Computed values

Compound, Space group, Case, Theory, Result
Rh4CuZnGa2, P4/mmm, "Pb replacing Ga (Pb_Ga) (site 2 of 2), on 1 of 8 sublattice sites", r2SCAN meta-GGA, mean density of states in a window of roughly ±0.4 eV centred on E_F 0.557 states/eV per atom
fcc Ti, -, "substitutional Ta dopant (Ta_Ti), on 1 of 27 sublattice sites", DFT (PBEsol), mean density of states in a window of roughly ±0.4 eV centred on E_F 1.622 states/eV per atom
ordered WVS2.5Se1.5, P3m1, "Sb replacing W (Sb_W) (site 2 of 2), on 1 of 6 sublattice sites", rVV10, mean density of states in a window of roughly ±0.4 eV centred on E_F 0.363 states/eV per atom; spin polarization ratio near the Fermi energy -26.87 %; total spin magnetic moment of the cell 5.179 μ_B; largest atomic spin magnetic moment 0.863 μ_B
Ti5WRu6, Immm, -, DFT (PBEsol), mean density of states in a window of roughly ±0.4 eV centred on E_F 0.764 states/eV per atom
BaPt4Ge12, Im-3, -, DFT-LDA, mean density of states in a window of roughly ±0.4 eV centred on E_F 0.494 states/eV per atom
Mo6GaSi, Pm-3, "W substituting for Mo, 1 in 24", r2SCAN+SOC, mean density of states in a window of roughly ±0.4 eV centred on E_F 0.445 states/eV per atom
Hf2MoPt, Fm-3m, -, vdW-DF3-opt1, mean density of states in a window of roughly ±0.4 eV centred on E_F 0.423 states/eV per atom
Sc2Si3Ge3, C2/m, -, BEEF-vdW, mean density of states in a window of roughly ±0.4 eV centred on E_F 0.359 states/eV per atom